rutile (O2Ti), (100)-oriented surface, film thickness 9.3 Å by DFT-PBE → mean distance to the nearest neighbour 1.856 Å, distance between the film's outermost nuclei 8.915 Å, shortest distance between two atoms 1.837 Å
HgS2Ta (11-20) in No. 166, film thickness 8.3 Å by DFT-PBEsol → mean distance to the nearest neighbour 2.487 Å, distance between the film's outermost nuclei 7.229 Å, shortest distance between two atoms 2.289 Å
corundum-type In2O3 in R-3c, (0001) surface, 9.7 Å film by DFT-PBEsol → mean distance to the nearest neighbour 2.082 Å, distance between the film's outermost nuclei 7.358 Å, shortest distance between two atoms 1.993 Å
HfN4Ti2Zr (11-20) in No. 166, film thickness 7.8 Å by DFT-PBE → mean distance to the nearest neighbour 2.072 Å, distance between the film's outermost nuclei 6.223 Å, shortest distance between two atoms 1.985 Å